{"compound": "cubic Hg4Se3S", "space_group": "P-43m, No. 215", "method": "DFT (PBEsol)", "atomic volume [Å³ per atom]": 28.1}
{"compound": "tetragonal Al3Co4Ti", "space_group": "I4/mmm, No. 139", "system": "6 GPa", "method": "EAM (force field)", "atomic volume [Å³ per atom]": 12.9}
{"compound": "tetragonal ZrHfSi2", "space_group": "P4/mmm, No. 123", "method": "SCAN", "atomic volume [Å³ per atom]": 19.1}
{"compound": "monoclinic WLaO4", "space_group": "C2/c, No. 15", "method": "r2SCAN meta-GGA", "atomic volume [Å³ per atom]": 13.6}